## HfAuIn (11-20) surface (P-6m2, #187), 11.7 Å film
r²SCAN+rVV10 results
workfunction: 4.50 eV

## Co3Ni (I4/mmm), (100) surface, 5.2 Å film
HSE results
remark: doubtful
workfunction: 4.28 eV

## RuIr2Co2 (10-10) surface (P-3m1, #164), 9.2 Å film
mBEEF results
workfunction: 4.81 eV

## MgTiTa (110) surface (P4/nmm, #129), 9.2 Å film
HSE results
workfunction: 4.11 eV

## Ti6RuCu5 (Cmm2), (010) surface, 6.5 Å film
r²SCAN+rVV10 results
workfunction: 4.32 eV

## U2Co3Si (10-10) surface (P6_3/mmc, #194), 8.7 Å film
GGA-PBEsol results
workfunction: 3.54 eV

## CaSc2In3 (101) surface (P4/mmm, #123), 13.6 Å film
r²SCAN+D3(BJ)-ATM results
workfunction: 3.48 eV

## BaIrO5 (010) surface (P-1, #2), 11.6 Å film
MS-PBEl results
workfunction: 4.83 eV

## NbMoSe4 (C2/m), sheet, 2 layers
r²SCAN results
workfunction: 5.68 eV

## RuPtNi2Al2 (110) surface (P4mm, #99), 5.9 Å film
r²SCAN+rVV10 results
workfunction: 5.01 eV

## Hf4MoPd (110) surface (P4/mmm, #123), 9.4 Å film
HSE results
workfunction: 4.28 eV

## Pd6CuAl2 (Fmmm), (100) surface, 8.0 Å film
HSE results
workfunction: 4.63 eV

## CaNiO3 (100) surface (I4/mcm, #140), 5.0 Å film
r²SCAN results
workfunction: 6.11 eV

## TiTe (P4/nmm), sheet, 2 layers
r²SCAN+D3(BJ) results
workfunction: 3.82 eV

## V2Al3 (100) surface (P4/m, #83), 9.0 Å film
optB86b-vdW results
workfunction: 4.06 eV

## GdRu2B2 (Fddd), (001) surface, 7.3 Å film
r²SCAN results
workfunction: 3.54 eV

## BaCoAuP (100) surface (P4/nmm, #129), 5.7 Å film
r²SCAN results
remark: doubtful
workfunction: 3.37 eV

## Ti8C3N2 (110) surface (C2/m, #12), 10.2 Å film
GGA-PBEsol results
workfunction: 3.33 eV

## Bi2Pd (Fm-3m), (110) surface, 14.3 Å film
r²SCAN+SOC results
workfunction: 4.23 eV

## NbRu2RhAl2 (110) surface (P4mm, #99), 4.3 Å film
r²SCAN results
workfunction: 4.59 eV

## ordered W0.625Mo0.375 (110) surface (P4/mmm, #123), 11.1 Å film
GGA-PBEsol results
workfunction: 4.76 eV

## HfNi7As2 (I4/mmm), (100) surface, 3.7 Å film
LDA results
workfunction: 4.28 eV

## NbPtSi (010) surface (Pnma, #62), 5.7 Å film
GGA-PBEsol results
workfunction: 4.69 eV

## BaIrGa2 (R-3m), (11-20) surface, 6.4 Å film
r²SCAN results
workfunction: 3.17 eV

## Ca4Zn3In (I4/mmm), (100) surface, 5.2 Å film
HSE results
workfunction: 3.01 eV

## MoCo2 (Cmcm), (001) surface, 4.1 Å film
HSE results
remark: doubtful
workfunction: 4.70 eV

## Ni4S, slab cut parallel to the (001) plane, about 10 Å thick, with Pd for the outermost Ni
rMS-RPBEl results
workfunction: 4.26 eV

## MgSc2In (Pmmm), (110) surface, 5.2 Å film
HSE results
workfunction: 3.70 eV

## Ta3Mo2Rh (110) surface (P4/mmm, #123), 9.1 Å film
r²SCAN results
workfunction: 4.70 eV

## CaIrIn2 (Cmcm), (001) surface, 8.0 Å film
r²SCAN results
workfunction: 3.82 eV

## HfGeSe (100) surface (P4/nmm, #129), 14.7 Å film
HSE results
remark: doubtful: the k-mesh, or the interpolation on it, may be too coarse
workfunction: 4.39 eV

## Cs2TcBr6 (110) surface (Fm-3m, #225), 14.8 Å film
HISS results
workfunction: 6.26 eV